Calculated properties

YIn₂GaSb₄ (space group Pmm2) was studied in DFT-PBE, where its density equals 6.513 g/cm³, its mean distance to the nearest neighbour equals 3.008 Å, its lattice constant a equals 4.471 Å, its lattice constant b equals 5.596 Å, its lattice constant c equals 8.920 Å and its mean distance from the Sb site to its 6 nearest neighbours equals 3.124 Å. Within DFT-PBE, alpha-MoB₂ is found to have a density of 7.401 g/cm³, a mean distance to the nearest neighbour of 1.969 Å, a lattice constant a of 3.025 Å, a lattice constant c of 3.328 Å and a shortest distance from Mo to another atom of 2.412 Å. Measurements on it find a density of 7.99 g/cm³ (hexagonal, theoretical density) and a = 3.05 Å (AlB2 (C32) type, boron-deficient, near 70 at.% B, X-ray diffraction). CsGaSeTe (space group Fmmm) was studied in DFT-PBE, where its density equals 4.724 g/cm³, its mean distance to the nearest neighbour equals 2.802 Å, its lattice constant a equals 7.075 Å, its lattice constant b equals 12.32 Å, its lattice constant c equals 13.21 Å and its mean distance from the Ga site to its 4 nearest neighbours equals 2.594 Å. MoCrS6 (space group Pm) was studied in PBE+D3(BJ), where its density equals 2.874 g/cm³, its mean distance to the nearest neighbour equals 2.087 Å, its lattice constant a equals 5.610 Å, its lattice constant b equals 6.821 Å, its lattice constant c equals 5.851 Å and its β of the conventional cell equals 118.6 °. Within DFT-r2SCAN, SrSnTi₂O₆ (space group Amm2) is found to have a density of 5.350 g/cm³, a mean distance to the nearest neighbour of 1.969 Å, a lattice constant a of 7.763 Å, a lattice constant b of 5.574 Å and a lattice constant c of 5.710 Å. Within DFT-PBEsol, In₂PAs (space group Ima2) is found to have a density of 5.201 g/cm³, a mean distance to the nearest neighbour of 2.572 Å, a lattice constant a of 8.461 Å, a lattice constant b of 8.465 Å and a lattice constant c of 11.97 Å. Ta₅WN₆ (space group Pmm2) was studied in DFT-r2SCAN, where its density equals 15.15 g/cm³, its mean distance to the nearest neighbour equals 2.214 Å, its lattice constant a equals 2.935 Å, its lattice constant b equals 8.634 Å, its lattice constant c equals 5.073 Å and its mean distance from the W site to its 6 nearest neighbours equals 2.205 Å. Within DFT-PBE, CdMgSSe (space group P3m1) is found to have a density of 3.898 g/cm³, a mean distance to the nearest neighbour of 2.536 Å, a lattice constant a of 4.215 Å, a lattice constant c of 13.72 Å and a mean distance from the Mg site to its 4 nearest neighbours of 2.534 Å.